With MS-B86bl, we obtain for orthorhombic ordered In0.25Ga0.75P0.75As0.25 (Amm2) (+1% uniaxial deformation along [001], cell otherwise fixed) a uniaxial stress (tension positive) of 1.398 GPa.
Calculations on antiperovskite Ti3InN (uniaxial strain ∥ [001]: +4.5%) with r2SCAN yield a uniaxial stress (tension positive) of 1.678 GPa.
Calculations on trigonal Au2In2Sb (P-3m1) (uniaxial strain ∥ [11-20]: -3%) with PBEsol (remark: doubtful: the k-mesh, or the interpolation on it, may be too coarse) yield a uniaxial stress (tension positive) of -0.261 GPa.
Calculations on cubic MnAu2Ga (Fm-3m) (uniaxial strain ∥ [110]: +1.2%) with PBEsol (remark: doubtful: the k-mesh, or the interpolation on it, may be too coarse) yield a uniaxial stress (tension positive) of -0.145 GPa.
Calculations on orthorhombic Ca2Pt5AuAl4 (Cmmm) (uniaxial strain ∥ [001]: +1.5%) with optB88-vdW yield a uniaxial stress (tension positive) of 3.048 GPa.
With B3PW91, we obtain for zinc-blende mercury(II) telluride (uniaxial strain ∥ [110]: -1.5%) a uniaxial stress (tension positive) of -0.618 GPa.
Calculations on rhombohedral Ba2LaTaO6 (R-3) (uniaxial strain ∥ [1-100]: +0.8%) with r2SCAN-L (remark: doubtful: the cells may differ in a second way, such as a distortion that only some of them made, so their differences needn't come from the stated change) yield a uniaxial stress (tension positive) of 0.645 GPa.
Calculations on rhombohedral Ca2AgO6I (R3) (uniaxial strain ∥ [1-100]: +1.5%) with r2SCAN yield a uniaxial stress (tension positive) of 1.424 GPa.
With vdW-DF-cx, we obtain for CuAu-ordered copper aluminum selenide (+1.6% uniaxial deformation along [110], cell otherwise fixed) a uniaxial stress (tension positive) of 1.081 GPa.